Q: What does harmonic transition-state theory on rev-vdW-DF2 give for the reaction Si(CH3)(OCH(CH2N(CH3)2)(CH3))* → dmap* + SiCH3* on Cu(111) (dmap: 1-dimethylamino-2-propoxide) (remark: this method missed its lab check on barriers)?
A: The log10(kf/s⁻¹) at 200 °C is -0.6, the log10(kf/s⁻¹) at 300 °C is 1.7, the log10(kf/s⁻¹) at 400 °C is 3.4 and the log10 of the site-normalized backward rate constant in s⁻¹ at unit coverages, 300 °C is 7.5.

Q: What does harmonic transition-state theory on RPBE//rev-vdW-DF2 give for the surface reaction TiH(CH3)Cl2_ads + H_ads → Ti(CH3)Cl2_ads + H2_ads on Al-terminated Al3Ti(110) (remark: the saddle is only one stage's, and another may be higher; DFT didn't follow the whole path)?
A: The log10 of the forward rate constant in s⁻¹ at 200 °C, per site at unit coverages is 4.7, the log10 of the forward rate constant in s⁻¹ at 300 °C, per site at unit coverages is 6.3, the log10 of the forward rate constant in s⁻¹ at 400 °C, per site at unit coverages is 7.3 and the log10 of the site-normalized backward rate constant in s⁻¹ at unit coverages, 300 °C is 5.5.